First-principles data

reaction MoOCl₃* + B* → MoOCl₂* + BCl* on the Mo(110) surface; harmonic transition-state theory on r2SCAN+rVV10//rev-vdW-DF2 (remark: the same calculation in rev-vdW-DF2 missed its lab check on barriers; only an estimate, as no saddle converged); log10 of the forward rate constant in s⁻¹ (200 °C, per site at unit coverages): -0.3; log10 of the forward rate constant in s⁻¹ (300 °C, per site at unit coverages): 2.1; log10 of the forward rate constant in s⁻¹ (400 °C, per site at unit coverages): 3.8; log10 of the backward rate constant in s⁻¹ (300 °C, per site at unit coverages): 6.1
the reaction RuO(Me-amd)* → RuO* + Me-amd* on Ru(0001), Me-amd: N,N'-dimethylacetamidinate; harmonic transition-state theory on RPBE//rev-vdW-DF2; log10 of the forward rate constant in s⁻¹ (200 °C): 13.0; log10 of the forward rate constant in s⁻¹ (300 °C): 13.1; log10 of the forward rate constant in s⁻¹ (400 °C): 13.1; log10 of the backward rate constant in s⁻¹ (300 °C, per site at unit coverages): 7.9